Computed values

crystal, space group, case, method, remark, result
Pt2Ni3 intermetallic, "I4/mmm, No. 139", -, PBEsol, -, net spin moment 0.51 μ_B/atom
lead tin mercury selenide (PbSnHgSe3), "P2_1/m, No. 11", -, SevenNet-0 (machine-learned potential), without LO-TO splitting, ω_max(Γ) 159 cm⁻¹
4H hexagonal Ag, -, "-3% uniaxial strain along [0001], other dimensions held", mBEEF, "doubtful: the k-mesh, or the interpolation on it, may be too coarse", strain energy 7.044 meV/atom; axial stress under uniaxial loading (tensile positive) -4.483 GPa
Ti2AsPSe8, C2/m, -3.6% biaxial strain in the (001) plane, mBEEF, -, computed electronic band gap 0.00 eV
Sr4MgS5, I4/mmm, -, r2SCAN, -, Debye temperature (elastic) 360.9 K
C6H14Cl2N2O2Zn, P-1, at 6 GPa, HSE06+D3(BJ), -, computed electronic band gap 5.42 eV
Zr3CrSe6, R-3, -, PET-OMat-S (machine-learned potential), -, lowest optical phonon frequency at Γ (imaginary shown as negative) 107.2 cm⁻¹
TiTaFePt, F-43m, on the lattice of TiTaFeCo, r2SCAN, -, C12 288.0 GPa; C44 82.32 GPa; maximum atom-resolved spin moment 1.937 Bohr magnetons; ν_VRH 0.414; polycrystalline longitudinal elastic wave velocity vl 5.165 km s⁻¹; transverse sound velocity vt of the polycrystalline aggregate 1.977 km s⁻¹
cobalt nickel silicide (CoNi3Si4), "R3, No. 146", +2% biaxial strain in the (11-20) plane, HSE06, -, N(E) within ~0.2 eV of EF 0.166 states/eV per atom
BaPtS6Te, "P-31c, No. 163", -, HSE06, -, computed electronic band gap 1.60 eV
cadmium aluminum carbide (CdAl2C), "P6_3/mmc, No. 194", -, r²SCAN+D4, -, enthalpy of formation -0.01 eV atom⁻¹
Ca2Hf2O3S3, "Fmm2, No. 42", -, HSE06, -, electron band mass 0.45 m0